BiSbSeTe2, 2D slab, +1.5% equibiaxial in-plane strain
functional: GGA-PBEsol
average nearest-neighbor distance: 2.976 Å
height difference Δz between the highest and lowest atoms: 7.182 Å
shortest bond length from Te to its first coordination sphere: 2.993 Å
first-shell Te bond distance (max.): 3.230 Å

hexagonal germanium dioxide
functional: SCAN
energy relative to the P3221 phase: 0.00 meV/atom

ordered Sr0.5Ca0.5H2 (Pmn2_1, No. 31)
functional: r²SCAN
E_form: -0.65 eV/atom

Os3NiSb3As5 (Pm, No. 6)
functional: GGA-PBE
volumetric mass density: 9.959 g/cc
average nearest-neighbor distance: 2.514 Å
lattice parameter a: 5.620 Å
lattice constant b: 3.171 Å
c lattice constant: 12.81 Å
conventional unit cell angle β: 90.77 degrees